* Al3Lu (Pm-3m), interstitial Al: DFT-r2SCAN (remark: not checked against measurements) volume of migration 0.0 Å³, harmonic transition state theory (hTST) attempt frequency 0.80 THz, magnitude of the unstable-mode frequency at the saddle point 1.2 THz
* baddeleyite-type HfO2, substitutional Te on the O site, 3-fold Hf-coordinated O site, mean distance 2.08 Å, total magnetic moment 0 μB for q = 0 and 1 μB for q = -1: DD-r2SCAN (remark: the host also self-traps holes; such values missed their lab check) vertical emission energy for recombination of a valence band hole with the defect in charge state -1 4.85 eV
* a-InGaZnO4 cooled at a rate of 3 × 10¹² K/s, O atom (bonded to 1 In and 2 Ga; 2.77 Å from the defect) at an O vacancy (charge 0; the missing O was bonded to 2 In and 1 Ga; nearest metals Ga at 1.6 Å, In at 1.8 Å, In at 2.4 Å, Ga at 3.3 Å and Zn at 3.4 Å): LAK on r2SCAN geometries (remark: such values missed their lab check; a learned potential made the glass) nuclear quadrupole coupling constant C_Q of ¹⁷O 4.55 MHz
* native oxide of tungsten, modeled as amorphous WO3 with 4.1 OH per nm², reaction Ru(EtCp)2 → Ru(EtCp)* + EtCp* (Ru(EtCp)2 = bis(ethylcyclopentadienyl)ruthenium), 1.46 nm² surface unit cell: r2SCAN+rVV10 (remark: this method missed its lab check on barriers; a higher saddle may lie on the way; one patch of a glass that a learned potential made; the saddle covers only part of the step) activation energy from the adsorbed state 2.71 eV, transition-state level, with the zero of energy at the separated reactants 1.55 eV
* reaction RuClBr⁺(g) → RuBr(g) + Cl⁺(g): ωB97M-V//ωB97X-D3(BJ) (remark: not checked against measurements) E_diss at 0 K 7.12 eV
* α-Al2O3 (R-3c), interstitial O, net spin 0 μB at charge 0 and 1 μB at charge -1: DFT-r2SCAN (remark: one charge is never the lowest (negative U); such values missed their lab check) ΔE_rel at q = 0, initial geometry q = -1 2.67 eV, Huang–Rhys factor in charge state 0, starting from the geometry of charge state -1 42, effective vibrational quantum ħΩ at charge 0 along the generalized coordinate Q between charge states 0 and -1 59 meV, effective vibrational quantum ħΩ at charge -1 along the generalized coordinate Q between charge states 0 and -1 63 meV, luminescence band width at 0 K for capture of a hole by the defect with charge -1 0.76 eV
* pristine Ru(0001), reaction [C4H10O3P]* + MoCl5 → Cl* + [C4H10O3P]MoCl4* at a full inhibitor layer of butylphosphonic acid (bound by BuPO3H2 → PC4H10O3* + ½ H2; 5.7 per nm²), less one molecule per cell,, supercell area 1.57 nm², p_gas = 10 Pa: transition-state theory on r2SCAN+rVV10 (remark: not checked against measurements; each molecule is taken to wait as the bound ion; from a constrained structure, not a true saddle; includes a rearrangement of the surface; other bonds change too; the reference layer relaxed to a lower form; the top may be a constrained point on the way into the layer; with estimated vibrations) log10 of the backward rate constant (s⁻¹) at 400 °C -5.3
* CH2NH on the Al/Co-terminated (110) surface of CoAl: RPBE//rev-vdW-DF2 (remark: the same calculation in rev-vdW-DF2 missed its lab check) ΔE_ads (negative for stable adsorption) -1.11 eV, formation energy w.r.t. CH4(g) + NH3(g) + H2(g) 1.35 eV
* aqueous conversion of [In(H2O)6]³⁺ (octahedral, singlet) to [In(H2O)7]³⁺ (capped trigonal prismatic, singlet), equation balanced using liquid H2O: r2SCAN-D4/SMD//B3LYP-D4 with no outer waters (remark: not checked against measurements) standard Gibbs energy change at 25 °C 11.4 kJ mol⁻¹
* fluorinated monoclinic ZrO2(-111), with 18.0 F per nm², reaction Zr* + 4 F* + Si(CH3)3(OCH3)(g) → Zr vacancy + ZrF3(OCH3)(g) + SiF(CH3)3(g) at a top Zr atom (originally bonded to already come out onto the surface, 6.4 Å from its site, and has 6 F), in a rebuilt form of the surface, 1.33 nm² cell: HSE06-D3(BJ)//r2SCAN+rVV10 (remark: r2SCAN+rVV10 missed its lab check on which materials etch; the surface has many rebuilt forms, and lower ones may exist; the surface is metastable, as it has a lower form) total reaction energy per atom removed 2.27 eV
* gaseous MgH(OMe)⁺, doublet, cation of: hydrido(methoxo)magnesium: ωB97X-D3(BJ) net Hirshfeld charge on the Mg atom 0.84 e, Hirshfeld charge on the terminal H atom bonded to the central Mg -0.17 e, Hirshfeld charge of the OMe group 0.33 e, Hirshfeld spin density on Mg 0.02, unpaired spin population on the terminal H of the central Mg from Hirshfeld analysis 0.00, integrated spin density on the MeO moiety (Hirshfeld partitioning) 0.98
* orthorhombic Pca2_1 Hf0.5Zr0.5O2 with La and Al on 6.25% and 6.25% of the cation sites and compensating V_O on 3.12% of the O sites, no applied stress, one SQS realization with cell contents Hf14Zr14La2Al2O62: r2SCAN+rVV10 (remark: the polar phase is strongly distorted) mean static dielectric constant at fixed strain 29.2, static dielectric constant for E ∥ a (long axis), clamped cell 20.6, static dielectric tensor component ε22 at constant strain 27.1, static dielectric constant parallel to the polarization axis c at constant strain 39.8
* amorphous indium gallium zinc oxide with an atomic ratio of In:Ga:Zn = 4:2:3, Ga atom (bonded to 4 O; 2.50 Å from the defect) at an O vacancy holding one H (charge -1; as H on metal; the missing O was bonded to 1 In, 1 Ga and 1 Zn; nearest metals Zn at 1.8 Å, In at 1.8 Å, In at 2.8 Å, In at 2.9 Å and Ga at 3.1 Å): DFT-r2SCAN (remark: not checked against measurements; a learned potential made the glass; metals trap two of the electrons, and in HSE06 such forms are almost never as stable as charge +1; without the cell's charged background, about 0.2 eV higher per unit of positive charge; with the core hole its sign may differ) initial-state gallium 1s core-electron binding energy minus its mean value in the film without defects -0.40 eV, initial-state Ga 1s core-level shift (CLS) from the same atom's binding energy in the pristine structure -0.06 eV
* free pair of neutral argon and palladium atoms, energies in the center-of-mass system, classical scattering by the repulsive branch of the lowest state identified: scalar-relativistic r2SCAN (remark: not checked against measurements) momentum-transfer cross section at 100 eV 3.86 Å², momentum-transfer cross section at 300 eV 2.40 Å², momentum-transfer cross section at 1000 eV 1.30 Å², momentum-transfer cross section at 3000 eV 0.638 Å²
* gas-phase dissociative ionization e⁻ + GaH2Me → GaH2 + CH3⁺ + 2 e⁻: CCSD(T)//ωB97X-D3(BJ) (remark: not checked against measurements) thermodynamic energy threshold E_thr at 0 K 13.04 eV
* hydrogen interstitial defect in amorphous In-Ga-Zn oxide of metal composition In:Ga:Zn = 1:2:1, EF at CBM, ½H2 as reference state, 171-atom structure no. 5: DFT-HSE06 (remark: a learned potential made the glass; the activation energy is too high, to judge by measurements; the highest saddle's energy is only estimated) E_f + Em (lowest formation energy, long-range migration barrier), q = +1 0.55 eV